* Nb2TiSi3Ge3 (space group C2): optB88-vdW density of states within about 0.4 eV of the Fermi energy 0.309 states/eV per atom
* Hf6FeSe2 (space group P31m), I substituting for Se, 1 in 6: PBEsol density of states within about 0.4 eV of the Fermi energy 0.681 states/eV per atom
* Ca4Al5NiO13 (space group P-42c), middle pair: PBEsol+DMFT long-time d-shell moment in the paramagnet (maximum over sites) 2.682 Bohr magnetons, maximum equal-time d-shell moment 2.730 Bohr magnetons
* Mo4TiS8Se2, iron on the molybdenum site (site 2 of 4) in a sheet, 1 of 8 replaced: HSEsol (remark: doubtful: the run may have ended in a false, metastable or unconverged electronic or spin state) calculated largest eigenvalue gap in the neighborhood of the Fermi level 0.538 eV, calculated HOMO-LUMO energy gap ΔEHL 0.538 eV
* SnPbS2 (10-10) surface (space group P-3m1), 4.7 Å thick layer: HSE06 calculated E_gap 1.26 eV [expt.: bulk SnPbS2 (Pnma): optical gap = 1.05 eV]
* PtMgBaGe2 (100) surface (space group I-4m2), 6.6 Å thick layer: HSE06 density of states within about 0.2 eV of the Fermi energy 0.461 states/eV per atom
* L21 GaRu2V, neutral ruthenium on the gallium site, 32 atoms per supercell: SOGGA density of states within about 0.4 eV of the Fermi energy 0.434 states/eV per atom
* Rb2ReI6 (space group Fm-3m), (111) surface, 13.0 Å film: r²SCAN (remark: not the ground state) γ_surf 0.06 J/m^2
* MnVZr2Ge2 (001) surface (space group P-4m2), 21.2 Å thick layer: PBEsol+DMFT long-time d-shell moment in the paramagnet (maximum over sites) 1.552 Bohr magnetons, maximum equal-time d-shell moment 2.468 Bohr magnetons, mass enhancement m*/m 1.925
* AuPd7 (space group Fm-3m), lithium on the palladium site (next to 2 Au and 10 Pd), 1 of 28 replaced: PBEsol density of states within about 0.4 eV of the Fermi energy 1.450 states/eV per atom
* Pd9Y2La (space group P4/mmm), neutral native palladium interstitial, 24 atoms per supercell: HSE06 density of states within about 0.4 eV of the Fermi energy 0.218 states/eV per atom
* Mo2Nb2O11 (space group R-3m): MS2 (remark: doubtful: it includes the strain energy of another functional's geometry) formation energy from the elements -2.38 eV atom⁻¹
* InPd4Mn3 (space group I4/mmm), gallium on the indium site, 1 of 4 replaced: PBEsol density of states within about 0.4 eV of the Fermi energy 0.410 states/eV per atom, electron spin polarization in an energy window around EF 0.61 %, cell spin magnetic moment 0.108 Bohr magnetons, maximum spin magnetic moment on a single atom 3.891 Bohr magnetons
* ZnNi2RhSc4 (space group R-3m), ruthenium on the rhodium site, 1 of 4 replaced: SOGGA density of states within about 0.4 eV of the Fermi energy 0.652 states/eV per atom
* ordered Hg0.5Zn0.5O (110) surface (space group I-42d), 8.8 Å thick layer: HSE06 EA 4.37 eV
* CuAg9 (101) surface (space group P4/mmm), 11.3 Å thick layer: PBEsol γ_surf 1.25 J/m^2
* Ti3Ta2Ru4Co (space group P4mm), (110) surface, 4.3 Å film: PET-OMat-S (machine-learned potential) γ_surf 2.12 J/m^2
* Al4PdY5 (space group P4/mmm), neutral yttrium on the aluminum site (8-fold site), 40 atoms per supercell: HSE06 density of states within about 0.4 eV of the Fermi energy 0.494 states/eV per atom
* AlBiTe3 (space group P21/m): PBEsol average volume per atom 36.2 Å3/atom
* AgLaSrSe3 (space group C2/m), hafnium on the lanthanum site, 1 of 6 replaced: HSE06 (remark: doubtful: it includes the strain energy of another functional's geometry) substitutional energy 2.86 eV
* Ga6InP7 (space group R3m), aluminum on the gallium site (site 1 of 6), 1 of 18 replaced: PBEsol (remark: doubtful: it relaxed to a cell whose proportions differ from the given one's by over 8%) substitutional energy -0.35 eV
* CoNi2Al4 (space group R-3m): r²SCAN density of states within about 0.4 eV of the Fermi energy 0.250 states/eV per atom
* IrV2C, thin (11-20)-oriented layer, roughly 7 angstroms thick, using the ordered phase's crystallographic axes, outermost iridium atoms replaced by copper: HSE06 calculated E_gap 0.00 eV
* L12 Cu3Ag: r²SCAN R at 589 nm 73.08 %, n at 589 nm 0.899, optical extinction coefficient at a wavelength of 193 nm 1.411
* Ni4Pt2Co3 (100) surface (space group C2/m), 11.4 Å thick layer: HSE06 (remark: doubtful: the cells may be in different spin or electronic states, so their differences needn't come from the stated change) net magnetic moment μ 1.18 μB per atom
* ordered ScBiSe2Te0.5S0.5 (space group C2/m): rev-vdW-DF2 formation energy from the elements -0.95 eV atom⁻¹
* BaCaPtAl (space group R3m), Au substituting for Pt, 14.3% Au: LDA density of states within about 0.4 eV of the Fermi energy 0.918 states/eV per atom
* Sb6S4Se2Te3 (space group Cm), sheet, 1 layer: r2SCAN+D3(BJ) cleavage energy Ecl 0.30 J/m^2
* Hf3Ti5Ru2 (space group P1): PET-MAD-S 1.6 (machine-learned potential) formation energy from the elements -0.33 eV atom⁻¹
* In3PSb2 (space group P-3m1): HISS calculated E_gap 0.00 eV
* Ru5Nb2Ta (100) surface (space group Pbam), 13.5 Å thick layer: PBEsol density of states within about 0.2 eV of the Fermi energy 0.746 states/eV per atom
* ordered In0.625Ga0.375P0.5As0.5 (space group Cm): HSE06 calculated largest eigenvalue gap in the neighborhood of the Fermi level 1.080 eV, calculated HOMO-LUMO energy gap ΔEHL 1.080 eV